At the DFT (LDA) level, SnPt2Se6 (P-3m1) shows an electronic DOS in a window of about ±0.2 eV centered on the Fermi energy of 0.134 states/eV per atom. At the HISS+SOC level, TiTa2Mo5 (I4/mmm, No. 139) (remark: doubtful: the average over energy may be far from the value at the Fermi level itself, and can even change the other way) shows an electronic DOS in a window of about ±0.2 eV centered on the Fermi energy of 0.677 states/eV per atom. According to HLE17, TaNb5 (C2/m, No. 12) has an electronic DOS in a window of about ±0.2 eV centered on the Fermi energy of 1.635 states/eV per atom. According to DFT (PBEsol), Ta5Mo2 (I4/mmm, No. 139) has an electronic DOS in a window of about ±0.2 eV centered on the Fermi energy of 0.989 states/eV per atom, a GH of 67.21 GPa, a Young's modulus (Voigt–Reuss–Hill average) of 183.5 GPa, a C11 of 340.7 GPa, a C12 of 172.1 GPa and a C13 of 173.2 GPa. According to SCAN+rVV10, Sr2NiAuN (P4/mmm, No. 123) has an electronic DOS in a window of about ±0.2 eV centered on the Fermi energy of 0.473 states/eV per atom. According to WC, WNi4Al3 (I4/mmm) has an electronic DOS in a window of about ±0.2 eV centered on the Fermi energy of 0.525 states/eV per atom. According to hybrid DFT (HSE06), LaGaZn (C2/m) (on the lattice of LaGaAl) has an electronic DOS in a window of about ±0.2 eV centered on the Fermi energy of 0.504 states/eV per atom. According to DFT (PBEsol), Ni2Ge (P63/mmc) (-1% biaxial strain in the (0001) plane) has an electronic DOS in a window of about ±0.2 eV centered on the Fermi energy of 0.600 states/eV per atom, a strain energy per atom of 3.414 meV per atom and an average in-plane stress (tensile positive) of -4.747 GPa. At the hybrid DFT (HSE06) level, NbV3CN3 (P3m1, No. 156) (on the lattice of NbW3CN3) (remark: doubtful: the average over energy may be far from the value at the Fermi level itself, and can even change the other way) shows an electronic DOS in a window of about ±0.2 eV centered on the Fermi energy of 0.335 states/eV per atom. According to mBEEF, HfTiRu2 (Fm-3m, No. 225) (+2.4% biaxial strain in the (001) plane, other dimensions held) has an electronic DOS in a window of about ±0.2 eV centered on the Fermi energy of 0.200 states/eV per atom, a strain energy per atom of 25.74 meV per atom and an average in-plane stress (tensile positive) of 11.67 GPa. At the DFT (LDA) level, PdSn (P6_3/mmc, No. 194) shows an electronic DOS in a window of about ±0.2 eV centered on the Fermi energy of 0.449 states/eV per atom and an average vF of 8.319 10⁵ m/s. According to r2SCAN+SOC, PdCuBiO (P4/nmm) has an electronic DOS in a window of about ±0.2 eV centered on the Fermi energy of 0.630 states/eV per atom. According to DFT (PBEsol), LiAg2Al (Fm-3m, No. 225) has an electronic DOS in a window of about ±0.2 eV centered on the Fermi energy of 0.268 states/eV per atom, an average vF of 12.21 10⁵ m/s, a directionally averaged bare plasma frequency of 8.425 eV and an orientation-averaged ρλ product of 8.644 10⁻¹⁶ Ω m². According to DFT (LDA), IrCuZn4Si2 (P-6m2) has an electronic DOS in a window of about ±0.2 eV centered on the Fermi energy of 0.280 states/eV per atom. At the MS0 level, Sc2AlGa (Fm-3m, No. 225) shows an electronic DOS in a window of about ±0.2 eV centered on the Fermi energy of 0.401 states/eV per atom and an average vF of 3.525 10⁵ m/s. At the vdW-DF2 level, WRh (P4/mmm) shows an electronic DOS in a window of about ±0.2 eV centered on the Fermi energy of 0.514 states/eV per atom and an average vF of 7.131 10⁵ m/s.